[DFT (PBEsol)] Ga6Al2P3As5 in Pm, neutral As-on-Al antisite (site 1 of 2), 32-atom cell, from the pure elements: formation energy = 2.41 eV
[DFT (PBEsol)] rhombohedral TlCu2InCl6 in R-3, neutral antisite Cl on the In sublattice (Cl_In), 40-atom supercell, elemental reference states: formation energy = 4.81 eV
[MS-B86bl] Na in Im-3m, Ti substituting for Na, 1 in 32: density of states within about 0.4 eV of the Fermi level = 0.519 states/eV per atom, spin polarisation near the Fermi level = 9.48 %, largest spin moment on one atom = 1.972 μB
[SG4] monoclinic ordered Cs0.375Na0.625Te in Cm (remark: doubtful: the cells may differ in a second way, such as a distortion that only some of them made, so their differences needn't come from the stated change): electron effective mass = 0.35 m_e
[hybrid DFT (HSE06)] monoclinic V11Ir in C2/m, neutral vacancy on the vanadium sublattice (v_V) (site 2 of 5), 24-atom supercell, V-rich conditions (remark: doubtful: it includes the strain energy of another functional's geometry): formation energy = 3.19 eV
[PBEsol+DMFT] hexagonal CrMo2CN2 in P-6m2, S on the N site (S_N), on 1 of 8 sublattice sites: largest lasting moment of a d shell in the paramagnet = 2.966 μB, largest instantaneous moment of a d shell = 3.340 μB
[optPBE-vdW] tetragonal SrMg2In9 in P4/mmm (remark: doubtful): density of states within about 0.4 eV of the Fermi level = 0.443 states/eV per atom
[r²SCAN+D3(BJ)] tetragonal SrCu4As2 in P4_2/mnm, Zn on the Cu site (Zn_Cu), on 1 of 16 sublattice sites: substitution energy = -0.01 eV
[DFT (LDA)] cubic Laves phase TiCr2: density of states within about 0.4 eV of the Fermi level = 0.650 states/eV per atom
[r²SCAN+D3(BJ)] monoclinic ordered WS0.5Te1.5 in Pm, nanosheet, number of layers: 2: density of states within about 0.2 eV of the Fermi level = 0.151 states/eV per atom
[DFT (r2SCAN)] trigonal Eu2O2S in P-3m1, (11-20) face, d_slab = 3.8 Å: magnetic moment = 2.40 μB/atom
[DFT (LDA)] monoclinic W2Mo2S5Se3 in Cm, Sb on the S site (Sb_S) (site 5 of 5), Sb doping level: 10% (remark: doubtful: the moment doesn't fit the electron count, so bands are partly filled on this k-mesh): calculated widest gap near the Fermi level = 0.752 eV, calculated gap between filled and empty levels = 0.000 eV